DFT results

With the RPA on the rivals' mixture (on r2SCAN's orbitals), we obtain for ErTmAu2 (Fm-3m) an energy above the mixture of competing phases (RPA) of 15 meV/atom.
With the RPA on the rivals' mixture (on r2SCAN's orbitals), we obtain for TbErBr3 (Pbam) an energy above the mixture of competing phases (RPA) of 15 meV/atom.